{"formula": "Al2SiO5", "sg": "Pnnm", "case": "Mn on Al's site, site 4e at 0 0 0.24", "xc": "HSE06 hybrid DFT", "remark": "further charges may be stable", "charge-state transition level (+1/0) referenced to the VBM [eV]": 1.40, "charge-state transition level (+1/0) under the CBM [eV]": 5.43, "charge-state transition level (0/-1) referenced to the VBM [eV]": 4.07, "charge-state transition level (0/-1) under the CBM [eV]": 2.75}
{"formula": "cubic In2O3", "case": "substitutional Ti on the In site neighboring a vacancy on the In sublattice (Ti_In–V_In)", "xc": "HSE06 hybrid DFT", "remark": "the host may rearrange around Ti_In–v_In(+2); shallow levels aren't counted", "highest stable charge state [e]": 2}
{"formula": "Mg1 O1 Sc1 Y2(110) surface", "sg": "No. 123", "case": "terminated by half a plane of Y over ScMgO", "xc": "r2SCAN meta-GGA", "direction-averaged surface stress (tensile positive) [N/m]": 1.2}
{"formula": "polar orthorhombic HfO2", "case": "Ti_i diffusion, +2 charge state, unpaired electrons: 2", "xc": "RPA+ on r2SCAN's orbitals", "remark": "r2SCAN's barrier changed by +0.40 eV from the smaller supercell to the larger, so it may not be converged in the cell's size; If the spin changes on the way, to 0 unpaired electrons, the barrier in r2SCAN could be as low as 2.57 eV; this method missed its lab check", "energy barrier to migration along [0 0 1] [eV]": 2.78}
{"formula": "Cr1 O6 Ta1 Ti1(110) surface", "sg": "No. 102", "case": "terminated by 3 O over Cr2Ti2Ta2O6, from the bulk band edges", "xc": "HSE06 hybrid DFT", "electron affinity [eV]": 4.65}
{"formula": "Pt1 S1(001) surface", "sg": "No. 84", "case": "terminated by half a plane of Pt over 2 S", "xc": "r2SCAN meta-GGA", "shift of the outer Pt atoms toward the vacuum, relative to the slab midplane [Å]": -0.67}
{"formula": "O5 Se2 Zn1", "sg": "No. 60", "case": "substitutional C on the O site (C_O), equilibrated with the material's decomposition phases, lattice site 4c (0, 0.43, 0.25)", "xc": "r2SCAN with HSE06 band edges", "remark": "further charges may be stable", "formation energy for E_F in the middle of the band gap [eV]": 6.22}
{"formula": "Sr2BN2F", "sg": "Pnma", "case": "F on N's site, site 4c at 0.32 0.25 0.73", "xc": "r2SCAN with HSE06 band edges", "remark": "further charges may be stable", "charge-state transition level (+2/0) referenced to the VBM [eV]": 0.83, "charge-state transition level (+2/0) under the CBM [eV]": 2.91}